A neutral cobalt vacancy (V_Co) (14-fold site) in Co₄FeGa₃ [#123] (relative to the pure elements, supercell of 32 atoms) was studied in DFT (PBEsol), where its defect formation energy equals 0.96 eV.